Simulation summary

With r2SCAN meta-GGA, we obtain for a Co(i) center in ordered In0.5Al0.5P [P-4m2, No. 115] (remark: a lower state may be missing) a local magnetic moment on the Co atom in charge state 0, within its PAW sphere of 1.04 μB.